Simulation summary

We ran DLPNO-CCSD(T)/CBS//B3LYP-D4 plus ωB97M-V/SMD solvation on the aqueous reaction NH2OH + Hf(OH)3(OHf(OH)3) → Hf(OH)3(ONH2) + Hf(OH)4 (undissociated molecules at 1 mol/L in pure water, no explicit solvent) (remark: checked against only a few measurements) and found that its ΔG at 25 °C is -6.1 kJ/mol.
We ran r2SCAN-D4/SMD//B3LYP-D4 on the aqueous reaction H2O2 + Zr(OH)3(OZr(OH)3) → Zr(OH)3(OOH) + Zr(OH)4 (undissociated molecules at 1 mol/L in pure water, no explicit solvent) (remark: checked against only a few measurements) and found that its ΔG at 25 °C is -2.0 kJ/mol.
We ran PBE0-D3(BJ)/SMD//B3LYP-D4 on the formation of H2O and SiF(OH)(OSiH3)2 from HF and Si(OH)2(OSiH3)2 in aqueous solution (undissociated molecules at 1 mol/L in pure water, no explicit solvent) (remark: checked against only a few measurements; the continuum hydrates HF too weakly) and found that its ΔG at 25 °C is -29.8 kJ/mol.
We ran r2SCAN-D4/SMD//B3LYP-D4 on the formation of AsH3 and Ga(OH)3(H2O) from H2O and Ga(OH)2(AsH2)(H2O) in aqueous solution (undissociated molecules at 1 mol/L in pure water, no explicit solvent) (remark: checked against only a few measurements) and found that its ΔG at 25 °C is -3.4 kJ/mol.
We ran DLPNO-CCSD(T)/CBS//B3LYP-D4 plus ωB97M-V/SMD solvation on the aqueous reaction HF + SiF(OH)2(NHSiH3) → SiH3(NH2) + SiF2(OH)2 (undissociated molecules at 1 mol/L in pure water, no explicit solvent) (remark: checked against only a few measurements; the continuum hydrates HF too weakly) and found that its ΔG at 25 °C is -65.1 kJ/mol.
We ran r2SCAN-D4/SMD//B3LYP-D4 on the formation of SiF(SiH3)(OSiH3)2 and SiH4 from HF and Si(SiH3)2(OSiH3)2 in aqueous solution (undissociated molecules at 1 mol/L in pure water, no explicit solvent) (remark: checked against only a few measurements; the continuum hydrates HF too weakly) and found that its ΔG at 25 °C is -159.4 kJ/mol.
We ran r2SCAN-D4/SMD//B3LYP-D4 on the formation of SiF(NH2)(OSiH3)2 and SiH3(OH) from HF and Si(NH2)(OSiH3)3 in aqueous solution (undissociated molecules at 1 mol/L in pure water, no explicit solvent) (remark: checked against only a few measurements; the continuum hydrates HF too weakly) and found that its ΔG at 25 °C is -36.1 kJ/mol.
When the aqueous reaction H2O + H14Si9 (SMILES [SiH2]1[SiH]2[SiH2][SiH]3[SiH2][SiH]1[SiH2][SiH]3[SiH2]2) → H14OSi9 (SMILES O[Si]12[SiH2][SiH]3[SiH2][SiH]([SiH2][SiH]1[SiH2]3)[SiH2]2) + H2 (undissociated molecules at 1 mol/L in pure water, no explicit solvent) is calculated with PBE0-D3(BJ)/SMD//B3LYP-D4 (remark: checked against only a few measurements), the ΔG at 25 °C is -30.8 kJ/mol.
When the formation of SiF(GeH3)3 and H2 from HF and SiH(GeH3)3 in aqueous solution (undissociated molecules at 1 mol/L in pure water, no explicit solvent) is calculated with ωB97M-V/SMD//B3LYP-D4 (remark: checked against only a few measurements; the continuum hydrates HF too weakly), the ΔG at 25 °C is -71.2 kJ/mol and the electronic energy of reaction is -66.2 kJ/mol.
When the formation of CH3COOH and Ge(GeH3)3(OGeH3) from CH3C(O)OOH and Ge(GeH3)4 in aqueous solution (undissociated molecules at 1 mol/L in pure water, no explicit solvent) is calculated with ωB97M-V/SMD//B3LYP-D4 (remark: checked against only a few measurements), the ΔG at 25 °C is -332.3 kJ/mol and the electronic energy of reaction is -335.1 kJ/mol.
We ran ωB97M-V/SMD//B3LYP-D4 on the aqueous reaction H2O + Si(OH)3(OSi(OH)(OSi(OH)3)2) → Si(OH)4 + Si(OH)3(OSi(OH)2(OSi(OH)3)) (undissociated molecules at 1 mol/L in pure water, no explicit solvent) (remark: checked against only a few measurements) and found that its ΔG at 25 °C is 15.8 kJ/mol and its electronic energy of reaction is 41.0 kJ/mol.
We ran ωB97M-V/SMD//B3LYP-D4 on the aqueous reaction HOOCCOOH + Al(OH)2(OAl(OH)2(H2O))(H2O) → Al(OH)2(OC(O)(C(O)(OH)))(H2O) + Al(OH)3(H2O) (undissociated molecules at 1 mol/L in pure water, no explicit solvent) (remark: checked against only a few measurements) and found that its ΔG at 25 °C is 14.6 kJ/mol and its electronic energy of reaction is 21.2 kJ/mol.
We ran ωB97M-V/C-PCM//B3LYP-D4 on the formation of GeH2Cl(GeH3) and GeH4 from HCl and GeH2(GeH3)2 in aqueous solution (undissociated molecules at 1 mol/L in pure water, no explicit solvent) (remark: checked against only a few measurements) and found that its ΔG at 25 °C is -38.0 kJ/mol.
When the aqueous reaction Si(OCH3)(OSiH3)3 + HF → SiF(OCH3)(OSiH3)2 + SiH3(OH) (undissociated molecules at 1 mol/L in pure water, no explicit solvent) is calculated with ωB97M-V/C-PCM//B3LYP-D4 (remark: checked against only a few measurements), the ΔG at 25 °C is -25.3 kJ/mol.
When the formation of SiH3(OH) and SiCl(OH)(OSiH3)2 from H2O and SiCl(OSiH3)3 in aqueous solution (undissociated molecules at 1 mol/L in pure water, no explicit solvent) is calculated with PBE0-D3(BJ)/SMD//B3LYP-D4 (remark: checked against only a few measurements), the ΔG at 25 °C is 8.4 kJ/mol.
When the formation of NH3 and TiCl(OH)3 from HCl and Ti(OH)3(NH2) in aqueous solution (undissociated molecules at 1 mol/L in pure water, no explicit solvent) is calculated with ωB97M-V/C-PCM//B3LYP-D4 (remark: checked against only a few measurements), the ΔG at 25 °C is -55.8 kJ/mol.
We ran PBE0-D3(BJ)/SMD//B3LYP-D4 on the aqueous reaction H3PO4 + SiF3(OS(O)2(OH)) → SiF3(OP(O)(OH)2) + H2SO4 (undissociated molecules at 1 mol/L in pure water, no explicit solvent) (remark: checked against only a few measurements) and found that its ΔG at 25 °C is -25.8 kJ/mol.
We ran ωB97M-V/SMD//B3LYP-D4 on the aqueous HCl + Sn(OH)3(OGa(OH)2(H2O)) reaction that gives Ga(OH)3(H2O) + SnCl(OH)3 (undissociated molecules at 1 mol/L in pure water, no explicit solvent) (remark: checked against only a few measurements) and found that its ΔG at 25 °C is -56.3 kJ/mol and its electronic energy of reaction is -40.6 kJ/mol.
When the transformation of Mo(O)2(OH)(OMo(O)2(OH)) into S(O)2(OH)(OMo(O)2(OH)) by aqueous H2SO4 with Mo(O)2(OH)2 as the by-product (undissociated molecules at 1 mol/L in pure water, no explicit solvent) is calculated with DLPNO-CCSD(T)/CBS//B3LYP-D4 plus ωB97M-V/SMD solvation (remark: checked against only a few measurements), the ΔG at 25 °C is 22.5 kJ/mol.
When the formation of GeH2(GeH3)(ONH2) and GeH4 from NH2OH and GeH2(GeH3)2 in aqueous solution (undissociated molecules at 1 mol/L in pure water, no explicit solvent) is calculated with LC-ωPBE-D3(BJ)/SMD//B3LYP-D4 (remark: checked against only a few measurements), the ΔG at 25 °C is 20.1 kJ/mol.
When the formation of CH3COOH and GeF2(OH)(SiH3) from CH3C(O)OOH and GeHF2(SiH3) in aqueous solution (undissociated molecules at 1 mol/L in pure water, no explicit solvent) is calculated with ωB97M-V/C-PCM//B3LYP-D4 (remark: checked against only a few measurements), the ΔG at 25 °C is -380.6 kJ/mol.
When the formation of HCl and Si(OH)(SiH3)3 from H2O and SiCl(SiH3)3 in aqueous solution (undissociated molecules at 1 mol/L in pure water, no explicit solvent) is calculated with DLPNO-CCSD(T)/CBS//B3LYP-D4 plus ωB97M-V/SMD solvation (remark: checked against only a few measurements), the ΔG at 25 °C is 24.1 kJ/mol.
We ran r2SCAN-D4/SMD//B3LYP-D4 on the formation of SiH3(NH2) and Si(OH)3(CH2SiH3) from H2O and Si(OH)2(NHSiH3)(CH2SiH3) in aqueous solution (undissociated molecules at 1 mol/L in pure water, no explicit solvent) (remark: checked against only a few measurements) and found that its ΔG at 25 °C is -40.1 kJ/mol.
We ran LC-ωPBE-D3(BJ)/SMD//B3LYP-D4 on the aqueous HF + B(OH)2(OB(OH)2) reaction that gives BF(OH)2 + B(OH)3 (undissociated molecules at 1 mol/L in pure water, no explicit solvent) (remark: ωB97M-V favors borates' fluorination far too much, to judge by measurements; the continuum hydrates HF too weakly) and found that its ΔG at 25 °C is -33.2 kJ/mol.